Compound; Space group; Case; Functional; Result
Ga3Al3AsP5; P1; at 2 GPa; GGA-PBE; "lattice constant a 5.500 Å; lattice constant b 6.731 Å; lattice constant c 7.775 Å; density 3.463 g/cm³; mean distance to the nearest neighbour 2.370 Å; shortest distance from Al to its first shell of neighbours 2.361 Å"
TiSiO4; F-43m; at 1.5 GPa; GGA-PBEsol; "lattice constant a 7.875 Å; density 1.903 g/cm³; mean distance to the nearest neighbour 1.649 Å; mean distance from the Ti site to its 4 nearest neighbours 1.790 Å"